Calculated properties

According to PBEsol, lithium copper sulfide (LiCuS) (space group F-43m, No. 216) (at a pressure of 12 GPa) has a volume of 12.2 Å³ per atom.